First-principles data

## Zr2Mn3Ga (R-3m), at 5 GPa
SCAN results
volume: 14.1 Å^3/atom

## LaCoAl6 (P4/mmm, No. 123)
DFT-PBEsol results
volume: 18.2 Å^3/atom